Simulation summary

- pristine TiN(100) against an amorphous SiO2 surface carrying 4.1 OH groups per nm², initial uptake of bis(ethylbenzene)molybdenum after the inhibitor (dimethylamino)trimethylsilane (100 Pa; a full layer wherever it stays), precursor at 10 Pa: transition-state theory on r2SCAN+rVV10 (no better than guessing on published processes) (remark: this method missed its lab check on sticking probabilities; first steps on ideal surfaces, not a film's selectivity; one patch of a glass that a learned potential made; the limits are for a further step that takes 1 s or no time; the slab has a lower form; this approach missed its lab check on selectivity; uptake on SiO2 is rough; uptake on TiN(100) may be too high) lower end of the estimated range of log10 of the TiN(100) versus SiO2 uptake-rate ratio at 150 °C 36.8, lower end of the estimated range of log10 of the TiN(100) versus SiO2 uptake-rate ratio at 250 °C 29.8, upper bound on log10(r_TiN(100)/r_SiO2) at 150 °C 49.5, upper bound on log10(r_TiN(100)/r_SiO2) at 250 °C 39.4